CdS (P6$_3$mc) was studied in DFT (r2SCAN), where its softest optical mode frequency at q = 0 (negative if unstable) equals 10.62 1/cm.
SrMg4 (I4/m) was studied in DFT (PBEsol), where its softest optical mode frequency at q = 0 (negative if unstable) equals 64.45 1/cm.
Within PET-OMat-S (machine-learned potential), ordered LaZnGe$_{0.5}$Sn$_{0.5}$ (P$\bar{6}$m2) is found to have a softest optical mode frequency at q = 0 (negative if unstable) of -40.52 1/cm.
In$_2$AlPSb$_2$ (I$\bar{4}$m2) was studied in DFT (PBEsol), where its softest optical mode frequency at q = 0 (negative if unstable) equals 46.17 1/cm, its mean κ$_{lat}$ (T = 300 K) equals 14.39 W/(m K), its lattice contribution to the thermal conductivity normal to the c axis at 300 K equals 16.30 W/(m K), its κ$_L$,c(300 K) equals 10.56 W/(m K) and its average κ$_L$ at 300 K (isotopically pure) equals 14.50 W/(m K).
BaPdLiGa (R3m) (on the lattice of BaPdCuGa) was studied in DFT (r2SCAN), where its softest optical mode frequency at q = 0 (negative if unstable) equals 41.35 1/cm.
IrRhZnGa (F$\bar{4}$3m) was studied in optB86b-vdW, where its softest optical mode frequency at q = 0 (negative if unstable) equals 158.6 1/cm.
Within PET-OMat-S (machine-learned potential), ordered ZnS$_{0.6}$Te$_{0.4}$ (C2) (+3% uniaxial strain parallel to [010]) is found to have a softest optical mode frequency at q = 0 (negative if unstable) of 70.22 1/cm.
Cs$_3$Au$_3$P$_2$ (R$\bar{3}$m) was studied in rev-vdW-DF2, where its softest optical mode frequency at q = 0 (negative if unstable) equals 36.74 1/cm.
ordered LiIn$_{0.5}$Al$_{0.5}$Se$_{0.5}$S$_{1.5}$ (P1) (-1.6% equibiaxial strain in (001)) was studied in DFT (PBEsol), where its softest optical mode frequency at q = 0 (negative if unstable) equals 80.78 1/cm.
Within PET-OMat-S+D3(BJ) (machine-learned potential), CaZnAsI (R$\bar{3}$m) is found to have a softest optical mode frequency at q = 0 (negative if unstable) of 30.47 1/cm.
Within DFT (PBEsol), Nb$_6$Cr (C2/m) (-0.5% uniaxial strain parallel to [100]) is found to have a softest optical mode frequency at q = 0 (negative if unstable) of 97.28 1/cm.
Ag$_2$ZnGeTe$_4$ (I$\bar{4}$2m) was studied in DFT (PBEsol), where its softest optical mode frequency at q = 0 (negative if unstable) equals 33.49 1/cm.